At the DFT (PBEsol) level, thallium(I) telluride (space group P3̄m1) (+4.5% biaxial strain in the (0001) plane) (remark: doubtful: two programs disagree under PBEsol) shows an energy relative to the unstrained cell of 13.49 meV/atom.